Calculated properties

We ran PBEsol on hexagonal Sc3Hf3MnTe2 in P-62m and found that its volume is 21 Å³ per atom. When a (11-20) slab of trigonal InAl3PAs3 in P3m1 (6.1 Å film) is calculated with HSE06, the mean distance to the nearest neighbour is 2.427 Å, the distance between the film's outermost nuclei is 4.810 Å and the shortest distance between two atoms is 2.316 Å. When the (100) surface of BaMg2Ge2 in I4/mmm (4.6 Å film) is calculated with r²SCAN, the calculated band gap is 0.0 eV. When rhombohedral Zr2Ti2Cr3N7 in R3m is calculated with WC, the density of states within about 0.4 eV of the Fermi level is 0.414 states/eV per atom, the spin polarisation near the Fermi level is 11.18 % and the largest spin moment on one atom is 2.326 μB. We ran HSE06 on a (11-20) slab of trigonal MgLaNi2Ga2 in P-3m1 (8.4 Å film) and found that its density of states within about 0.2 eV of the Fermi level is 0.587 states/eV per atom. When N substituting for O in rhombohedral Zn2BiSbO6 in R-3 (1 in 18) is calculated with r2SCAN+D3(BJ) (remark: doubtful: the moment doesn't fit the electron count, so bands are partly filled on this k-mesh), the net spin moment of the cell is 0.531 μB and the largest spin moment on one atom is 0.163 μB. When Br substituting for O (4-fold site) in hexagonal La2O3 in P-3m1 (1 in 27) is calculated with r2SCAN+D3(BJ)-ATM (remark: doubtful), the net spin moment of the cell is 0.500 μB and the largest spin moment on one atom is 0.013 μB. We ran r²SCAN on the (100) surface of W5Mo7 in C2/m (6.7 Å film) and found that its mean distance to the nearest neighbour is 2.670 Å, its distance between the film's outermost nuclei is 4.329 Å and its shortest distance between two atoms is 2.657 Å. When tetragonal Ta2NbGa2 in P4/mbm is calculated with r2SCAN+SOC, the formation energy is -0.4 eV per atom. We ran HSE06 on Co substituting for Al (4-fold site) in monoclinic Mg2InAl3O8 in C2/m (1 in 6) (remark: doubtful) and found that its calculated widest gap near the Fermi level is 2.815 eV. When rhombohedral CdHg2ZnS4 in R3m is calculated with HSE06, the calculated widest gap near the Fermi level is 1.258 eV and the calculated gap between filled and empty levels is 1.258 eV. When a (010) slab of monoclinic HgZn4S2Te3 in Cm (4.1 Å film) is calculated with LDA (remark: doubtful: it includes the strain energy of another functional's geometry), the surface energy is 0.4 J/m². We ran r²SCAN on orthorhombic WNi2 in Immm and found that its formation energy is 0.0 eV per atom. When a neutral missing N atom in triclinic Zr5N2 in P-1 (28-atom cell) is calculated with r²SCAN, the mean outward shift of the defect site's first shell of neighbours is 0.060 Å and the largest shift of a host atom is 0.091 Å. We ran HSE06 on a neutral missing P atom (site 4 of 4) in orthorhombic In7GaP8 in Fmm2 (32-atom cell) and found that its calculated widest gap near the Fermi level is 0.811 eV and its calculated gap between filled and empty levels is 0.000 eV. We ran PET-OMAD-S (machine-learned potential) on Zr substituting for Hf in tetragonal Hf2PdSi2 in P4/mbm (1 in 12) and found that its substitution energy is -0.2 eV. When a (110) slab of tetragonal LaScAl2 in P4/mmm (7.5 Å film) is calculated with r²SCAN, the density of states within about 0.2 eV of the Fermi level is 1.002 states/eV per atom. We ran r²SCAN on a (101) slab of tetragonal FeRh4 in I4/mmm (7.9 Å film) (remark: not the ground state; doubtful) and found that its surface energy is 2.4 J/m². We ran r²SCAN on a (110) slab of cubic RhNiCuZn in F-43m (8.2 Å film) and found that its work function is 4.8 eV. When In substituting for Pd in tetragonal Hf4PdGa in P4/mcc (1 in 4) is calculated with r²SCAN, the lattice constant a is 6.701 Å, the lattice constant c is 5.318 Å, the mean distance from the doped site to its 10 nearest neighbours is 2.869 Å and the change in volume per atom is 1.658 %. When a (111) slab of cubic TaH2 in Fm-3m (5.2 Å film) is calculated with TM, the work function is 4.3 eV. When a neutral Sb vacancy in Al4As3Sb in I212121 (32-atom cell) is calculated with BEEF-vdW, the calculated gap between filled and empty levels is 0.000 eV. We ran HSE12 on a (11-20) slab of rhombohedral Tl2MnSnCl6 in R-3 (14.8 Å film) (remark: not the ground state; doubtful: the result may have an error that comes from the set-up or the analysis) and found that its largest spin moment on one atom is 4.581 μB. When a (110) slab of tetragonal Ta2Ni3 in P4/nmm (6.6 Å film) is calculated with r2SCAN+rVV10, the surface energy is 2.7 J/m².